First-principles data

Task: estimate the r2SCAN meta-GGA result for AgAuTe [No. 12].
Answer: enthalpy of formation -0.10 eV atom⁻¹

Task: estimate the r2SCAN+rVV10 result for La3CuSi2 [Pnma].
Answer: enthalpy of formation -0.64 eV atom⁻¹